Calculated properties

compound  symmetry  functional  remark  result
Y3MgGa  Cmcm  r2SCAN  -  net magnetic moment 0.00 μB per atom
HfV2H4  I41/a  r2SCAN  -  nearest neighbours (V–H) 1.79 Å; nearest neighbours (Hf–H) 2.02 Å
Mg5TaIr6  Immm  r2SCAN  -  formation energy -0.53 eV per atom
La2CuSi3  Fmmm  r2SCAN  -  mean Bader charge (La) 1.45 e; mean Bader charge (Cu) -0.61 e; mean Bader charge (Si) -0.76 e
CaCuScTe3  P21/m  r2SCAN+rVV10 shifted to the HSE06 gap  -  calculated onset above band gap 0.58 eV; onset of direct absorption at 10 per μm 2.21 eV; direct absorption at 589 nm 5.4 per μm; efficiency of an ideal solar cell 0.5 μm thick by direct absorption 17.9 %
Sr5Te4S  I4/mmm  r2SCAN+rVV10  -  field gradient Vzz (S) -2.06 ×10²¹ V/m²; field gradient's asymmetry (S) 0.00; quadrupole coupling size (S) 3.46 MHz; highest NQR line (S) 1.73 MHz
Hf3IrN  Cmcm  r2SCAN  -  mean interband ε2 from 800 to 2500 nm 32
VRh2Pt6  C2/m  r2SCAN  metallic, and in good metals electrons carry most of the heat  bulk over shear modulus 2.37; longitudinal sound speed 4.69 km/s; transverse sound speed 2.44 km/s; mean sound speed 2.73 km/s; Debye temperature 332 K; minimum lattice thermal conductivity 0.89 W/(m K)
La7MgNi2  P4/mbm  r2SCAN  -  electrons per atom (filled shells, La 5d) 2.4; band centre from the Fermi level (filled shells, La 5d) -1.19 eV; electrons per atom (filled shells, La 4f) 0.1; band centre from the Fermi level (filled shells, La 4f) -1.05 eV; electrons per atom (filled shells, Ni 3d) 8.8; band centre from the Fermi level (filled shells, Ni 3d) -2.03 eV
MgSnP2O7  P21/c  r2SCAN  -  nearest neighbours (P–O) 1.51 Å; nearest neighbours (Mg–O) 2.00 Å; nearest neighbours (Sn–O) 2.20 Å
Ag5(BF4)F4  I-4  HSE06  -  calculated band gap 2.52 eV
LaPt2Si2  P4/nmm  r2SCAN  -  electrons per atom (filled shells, Si 3p) 2.8; band centre from the Fermi level (filled shells, Si 3p) -3.96 eV